Simulation summary

## orthorhombic GaAl<sub>4</sub>P<sub>5</sub> (Imm2, #44)
HSE06 results
electronic permittivity: 7.55
refractive index: 2.75
birefringence: 0.003
reflectance below the gap: 0.217
electronic polarisability: 33.6 Å³ per formula unit

## Y2Zr8O19 (P-4m2), electrons
r2SCAN + SOC results
Seebeck coefficient at 900 K (doping 1e+18 per cm³): -548 μV/K
Seebeck coefficient at 900 K (doping 1e+19 per cm³): -350 μV/K
Seebeck coefficient at 900 K (doping 1e+20 per cm³): -162 μV/K

## monoclinic Al<sub>10</sub>Si<sub>2</sub>O<sub>19</sub> (Pm, #6)
r²SCAN results
static dielectric constant: 6.4

## Fe2TaTe3 (P21/m)
r2SCAN+rVV10 results
rms displacement at 298 K (Te, a): 0.097 Å
rms displacement at 298 K (Te, b): 0.096 Å
rms displacement at 298 K (Te, c): 0.095 Å

## monoclinic YAgSeS (P2<sub>1</sub>, #4), conduction electrons
r2SCAN + SOC results
highest power factor over relaxation time (300 K): 10 ×10¹⁰ W/(m K² s)
highest power factor over relaxation time (600 K): 35 ×10¹⁰ W/(m K² s)
highest power factor over relaxation time (900 K): 63 ×10¹⁰ W/(m K² s)

## monoclinic Na<sub>3</sub>Mg<sub>2</sub>P<sub>5</sub>O<sub>16</sub> (P2/c, #13)
r²SCAN results
mean phonon frequency (Na): 174 cm-1
mean phonon frequency (Mg): 313 cm-1
mean phonon frequency (P): 645 cm-1
mean phonon frequency (O): 526 cm-1

## tetragonal PbZr<sub>3</sub>O<sub>8</sub> (I-42m, #121)
r²SCAN results
static dielectric constant: 74.4

## BaHI (P4/nmm), electrons
HSE06 + SOC results
highest power factor over relaxation time (300 K): 3.1 ×10¹⁰ W/(m K² s)
highest power factor over relaxation time (600 K): 8.6 ×10¹⁰ W/(m K² s)
highest power factor over relaxation time (900 K): 18 ×10¹⁰ W/(m K² s)

## tetragonal K<sub>2</sub>CaMgSb<sub>2</sub> (P-4m2, #115), evaluated at temperature T = 300 K
r2SCAN+rVV10 results
median free path (heat carriers): 23 nm
median speed (heat carriers): 2.0 km/s
median lifetime (heat carriers): 11 ps

## triclinic CrW<sub>3</sub>O<sub>12</sub> (P1, #1)
r2SCAN + SOC results
undoped carriers of each sign (900 K): 7.7e+15 per cm³

## KFe2Se3 (Cmcm), at 300 K
r²SCAN results
median free path (heat carriers): 2.6 nm
median speed (heat carriers): 1.3 km/s
median lifetime (heat carriers): 2.0 ps

## ilmenite cadmium metastannate, evaluated at temperature T = 300 K
r²SCAN results
lattice thermal conductivity within one 100 nm grain (a): 5.1 W/(m K)
lattice thermal conductivity within one 100 nm grain (b): 5.1 W/(m K)
lattice thermal conductivity within one 100 nm grain (c): 3.6 W/(m K)